DFT results

YPt2Ga [P63/mmc]; r²SCAN; atomic volume: 18.6 A^3/atom
BaOsRhP2 [I-4m2]; r²SCAN; atomic volume: 20.1 A^3/atom
Sc8C2BiPb3 [Amm2, #38]; PET-OMat-S (machine-learned potential); atomic volume: 22.0 A^3/atom
Co4PdPt3 [Cm]; PBEsol; atomic volume: 12.9 A^3/atom
TeP2O6F2 [P-3, #147]; rev-vdW-DF2; atomic volume: 14.4 A^3/atom
magnesium nickel oxide (Mg2NiO4) [Cmmm, #65]; PET-OMat-S (machine-learned potential); atomic volume: 10.3 A^3/atom
ordered Hf1.5Ti1.5Si2 [Amm2, #38]; PBEsol; atomic volume: 16.2 A^3/atom
lanthanum rhodium oxide (LaRh2O6) [P-31m, #162]; PBEsol; atomic volume: 13.2 A^3/atom